glassy Si0.6Al0.4O1.67N0.09
functional: r²SCAN+rVV10
remark: a learned potential made the glass; this method failed its lab check; its conductivities tend to be low
Allen-Feldman thermal conductivity at 300 K: 0.991 W/mK
thermal diffusivity (300 K): 0.523 mm²/s

glassy In2O3-SiO2 (molar ratio 70.9:29.1)
functional: r²SCAN+rVV10
remark: a learned potential made the glass; this method failed its lab check; its conductivities tend to be low
Allen-Feldman thermal conductivity at 300 K: 0.707 W/mK
thermal diffusivity (300 K): 0.294 mm²/s

glassy La2O3-Al2O3-ZrO2 (molar ratio 50:38.7:11.3)
functional: r²SCAN+rVV10
remark: a learned potential made the glass; this method failed its lab check; its conductivities tend to be low
Allen-Feldman thermal conductivity at 300 K: 0.763 W/mK
thermal diffusivity (300 K): 0.349 mm²/s

glassy SiO2-GeO2-Al2O3 (molar ratio 82.1:12.6:5.3)
functional: r²SCAN+rVV10
remark: a learned potential made the glass; this method failed its lab check; its conductivities tend to be low
Allen-Feldman thermal conductivity at 300 K: 0.829 W/mK
thermal diffusivity (300 K): 0.497 mm²/s

amorphous Si42Ti32Ge26 oxide
functional: r²SCAN+rVV10
remark: a learned potential made the glass; this method failed its lab check; its conductivities tend to be low
Allen-Feldman thermal conductivity at 300 K: 0.794 W/mK
thermal diffusivity (300 K): 0.408 mm²/s

amorphous Si83Zr9Al8 oxide
functional: r²SCAN+rVV10
remark: a learned potential made the glass; the cells have voids; this method failed its lab check; its conductivities tend to be low
Allen-Feldman thermal conductivity at 300 K: 0.793 W/mK
thermal diffusivity (300 K): 0.484 mm²/s

glassy Te71Ge29
functional: r²SCAN+rVV10
remark: a learned potential made the glass; this method failed its lab check; its conductivities tend to be low
Allen-Feldman thermal conductivity at 300 K: 0.131 W/mK
thermal diffusivity (300 K): 0.112 mm²/s

glassy Se81Ge11Ga8
functional: r²SCAN+rVV10
remark: a learned potential made the glass; this method failed its lab check; its conductivities tend to be low
Allen-Feldman thermal conductivity at 300 K: 0.137 W/mK
thermal diffusivity (300 K): 0.106 mm²/s